- SiH3(NEt2) adsorbed on Ir(111), with a quarter layer of O in fcc hollows (2×2), coverage 0.98 per nm², intact: r2SCAN+rVV10 (remark: at best metastable, as a reacted form is lower in r2SCAN+rVV10) E_def,surf 0.05 eV, deformation energy of the adsorbate 0.47 eV, adsorbate-surface interaction energy relative to the deformed fragments -1.75 eV, nonlocal dispersion contribution to the adsorption energy -0.66 eV
- WF6 adsorbed on α-cristobalite SiO2(101) with 4.9 F per nm², coverage 0.61 per nm², intact: r2SCAN+rVV10 E_def,surf 0.01 eV, deformation energy of the adsorbate 0.01 eV, adsorbate-surface interaction energy relative to the deformed fragments -0.35 eV, nonlocal dispersion contribution to the adsorption energy -0.22 eV
- H2 on Si(100)-(2×1) bearing an OH–H pair on every dimer in the same-side (non-alternating) arrangement along the row, coverage 0.85 × 10¹⁴ cm⁻², molecular state: r2SCAN+rVV10 E_def,surf 0.01 eV, deformation energy of the adsorbate 0.00 eV, adsorbate-surface interaction energy relative to the deformed fragments -0.08 eV, nonlocal dispersion contribution to the adsorption energy -0.04 eV, ΔE_ZPE on adsorption 0.07 eV, highest harmonic vibrational frequency of the adsorbate 4358 cm-1
- GaEt3 adsorbed on amorphous Al2O3 with 7.2 OH per nm², coverage 0.90 per nm², intact: r2SCAN+rVV10 (remark: one small patch, and a learned potential made the glass; the surface is metastable, as it has a lower form) E_def,surf 0.19 eV, deformation energy of the adsorbate 0.32 eV, adsorbate-surface interaction energy relative to the deformed fragments -1.97 eV, nonlocal dispersion contribution to the adsorption energy -0.53 eV
- hydrogen atom bound to the bare platinum(111) surface, at an adsorbate coverage of 0.94 per square nanometre: r2SCAN+rVV10 (remark: the program warned about an electronic state) E_def,surf 0.06 eV, adsorbate-surface interaction energy relative to the deformed fragments -2.98 eV, nonlocal dispersion contribution to the adsorption energy -0.04 eV, ΔE_ZPE on adsorption 0.14 eV, highest harmonic vibrational frequency of the adsorbate 1060 cm-1
- HBr bound to hydroxylated monoclinic HfO2(-111), areal OH densities: terminal 2.3/nm², bridging 2.3/nm², coverage 0.76 × 10¹⁴ cm⁻², molecular state: r2SCAN+rVV10 (remark: at best metastable, as a reacted form is lower in r2SCAN+rVV10) E_def,surf 0.18 eV, deformation energy of the adsorbate 0.08 eV, adsorbate-surface interaction energy relative to the deformed fragments -0.88 eV, nonlocal dispersion contribution to the adsorption energy -0.20 eV, ΔE_ZPE on adsorption 0.05 eV, highest harmonic vibrational frequency of the adsorbate 1710 cm-1
- Zr(NMe2)4 adsorbed on hydroxylated bixbyite Y2O3(111), with 3.1 bridging OH per nm², coverage 0.52 per nm², intact: r2SCAN+rVV10 E_def,surf 1.66 eV, deformation energy of the adsorbate 2.83 eV, adsorbate-surface interaction energy relative to the deformed fragments -7.08 eV, nonlocal dispersion contribution to the adsorption energy -1.05 eV
- AlMe2(OiPr) adsorbed on TiN(111), with a full layer of O in the places of the next N, coverage 1.08 × 10¹⁴ cm⁻², molecular state: r2SCAN+rVV10 (remark: an idealized termination; a bond of the surface opens) E_def,surf 1.99 eV, deformation energy of the adsorbate 1.40 eV, adsorbate-surface interaction energy relative to the deformed fragments -5.56 eV, nonlocal dispersion contribution to the adsorption energy -0.49 eV